Calculated properties

## trigonal Ga6P5As (P3m1), biaxially strained by -1% in the (0001) plane
HSE06@PBE results
theoretical E_gap: 1.78 eV

## WMoS2Se2 (Cm), +1% biaxial strain in the (100) plane
PBE+D3(BJ) results
largest Mo–ligand distance in the first coordination shell: 2.536 angstrom
strain perpendicular to the (100) plane: -0.367 %

## trigonal iridium platinum oxide IrPtO4 (P-3m1)
PBE+D3(BJ) results
volume: 11.9 A^3/atom

## ZnSiN2 (R3m), +1.5% biaxial strain in the (0001) plane
GGA-PBEsol results
volume: 10.7 A^3/atom

## cubic Ga4As3P (P-43m)
GGA-PBE results
ρ_calc: 4.833 g/cm3
mean nearest-neighbor separation: 2.438 angstrom
length of lattice vector a: 5.685 angstrom
Ga-site bond length averaged over the 4 nearest neighbours: 2.462 angstrom

## monoclinic In8Te2Se3S3 (Cm)
r²SCAN+D3(BJ) results
formation energy per atom: -0.62 eV atom⁻¹

## monoclinic tungsten molybdenum rhenium selenide W2MoReSe8 (Pm), uniaxial [100] strain of +1.2%
PBE+D3(BJ) results
volume: 20.4 A^3/atom

## MgSiP2 (Pna21)
HSE06@PBE results
theoretical E_gap: 2.54 eV
experimental value: MgSiP2 (chalcopyrite, I-42d): band gap = 2.03 eV (298 K, pseudodirect, E perpendicular to c, photoconductivity)